First-principles data

Within LDA, the indium tin antimonide InSn2Sb3 (Cm, No. 8) (on the lattice of AuSn2Sb3) is found to have a mean density of states in a window of roughly ±0.4 eV centred on EF of 0.377 states/eV per atom.

Within PBEsol, Mn3NbZn8 intermetallic (P3m1, No. 156) (at 15 GPa) is found to have a mean density of states in a window of roughly ±0.4 eV centred on EF of 0.561 states/eV per atom, a spin polarization near EF of -18.36 % and a highest spin moment of any atom of 2.817 Bohr magnetons.